Computed values

HfNb2O6 (space group C2/c); PBEsol; N(E) within ~0.4 eV of EF: 0.200 states/eV per atom
Zr8C4O (space group P-4m2); LDA; N(E) within ~0.4 eV of EF: 0.553 states/eV per atom
ordered Mg0.5Zn0.5LaIn (space group Cmme); r2SCAN+SOC; N(E) within ~0.4 eV of EF: 0.857 states/eV per atom; total energy with respect to the Immm-ordered phase: 12.60 meV/atom
Cu2GaTe4Zn (space group Fmm2); WC; N(E) within ~0.4 eV of EF: 0.423 states/eV per atom
MnPb4Rh2 (space group P4/mmm); BLYP (remark: not the ground state); N(E) within ~0.4 eV of EF: 0.726 states/eV per atom; maximum spin magnetic moment on a single atom: 3.613 μB
CuOs2Rh5 (space group I4/mmm); mBEEF; N(E) within ~0.4 eV of EF: 1.212 states/eV per atom
FeZn2 (space group I4/mmm), uud spin arrangement; BEEF-vdW; N(E) within ~0.4 eV of EF: 0.657 states/eV per atom; spin polarization around the Fermi energy: -11.60 %; maximum spin magnetic moment on a single atom: 2.426 μB; energy difference E − E(ferromagnetic start): 198.6 meV per Fe atom
HfS5Te3V3 (space group P3m1); SCAN+rVV10; N(E) within ~0.4 eV of EF: 0.400 states/eV per atom; spin polarization around the Fermi energy: 25.27 %; maximum spin magnetic moment on a single atom: 1.250 μB
CdSiAs2 (space group Ama2); PBEsol; N(E) within ~0.4 eV of EF: 0.185 states/eV per atom
ClFe3O8Pb4 (space group P4/mmm), under 12 GPa; WC (remark: doubtful: the average over energy may be far from the value at the Fermi level itself, and can even change the other way); N(E) within ~0.4 eV of EF: 0.376 states/eV per atom
TaZr2Ru4Ge2Si2 (space group Immm); r2SCAN-L; N(E) within ~0.4 eV of EF: 0.554 states/eV per atom
C16 Al2Cu; rSCAN; N(E) within ~0.4 eV of EF: 0.319 states/eV per atom
GaIn2PtZr4 (space group I4mm); r2SCAN+SOC; N(E) within ~0.4 eV of EF: 0.658 states/eV per atom
Ca3Cu3Ga6SiSn2 (space group C2), under 9 GPa; PBEsol; N(E) within ~0.4 eV of EF: 0.211 states/eV per atom
Cu2O4Ti (space group Fd-3m), in the unit cell of Fe2TiO4; optB88-vdW (remark: doubtful: the run may have ended in a false, metastable or unconverged electronic or spin state); N(E) within ~0.4 eV of EF: 1.006 states/eV per atom; maximum spin magnetic moment on a single atom: 0.002 μB
SSe2TeVW (space group P3m1); rev-vdW-DF2; N(E) within ~0.4 eV of EF: 0.404 states/eV per atom; spin polarization around the Fermi energy: -18.42 %; maximum spin magnetic moment on a single atom: 0.852 μB
ordered Fe2CoSn0.25Ge0.75 (space group P-43m); AM05; N(E) within ~0.4 eV of EF: 0.773 states/eV per atom; spin polarization around the Fermi energy: -17.87 %; maximum spin magnetic moment on a single atom: 2.687 μB
PdPt3Se8 (space group R-3m), shear strain of +5.4% between the [11-20] and [0001] directions; rev-vdW-DF2; N(E) within ~0.4 eV of EF: 0.218 states/eV per atom; strain energy per atom: 0.968 meV/atom; tangential stress: 0.250 GPa
MoTa3W2 (space group Cmmm), ε_biax = +1% in the (100) plane, all other strains zero; r2SCAN; N(E) within ~0.4 eV of EF: 0.781 states/eV per atom; average in-plane stress (σxx + σyy)/2 (tensile > 0): 5.099 GPa
In2ScTe4 (space group Imma); r2SCAN; N(E) within ~0.4 eV of EF: 0.397 states/eV per atom
CoIn3 (space group P42/mnm), -0.8% biaxial strain parallel to (100); PBEsol; N(E) within ~0.4 eV of EF: 0.419 states/eV per atom; strain energy per atom: 1.339 meV/atom; average in-plane stress (σxx + σyy)/2 (tensile > 0): -1.327 GPa
CoNiSi2 (space group Pmn21), shear strain of +1.8% between the [010] and [001] directions; r2SCAN; N(E) within ~0.4 eV of EF: 0.383 states/eV per atom; strain energy per atom: 1.826 meV/atom; tangential stress: 2.788 GPa
ordered SnS0.2SeTe0.8 (space group P3m1); rev-vdW-DF2; N(E) within ~0.4 eV of EF: 0.393 states/eV per atom
Nb2O12Y5 (space group C2/m), +2% biaxial strain parallel to (001); r2SCAN; N(E) within ~0.4 eV of EF: 0.089 states/eV per atom; strain energy per atom: 9.294 meV/atom; average in-plane stress (σxx + σyy)/2 (tensile > 0): 5.637 GPa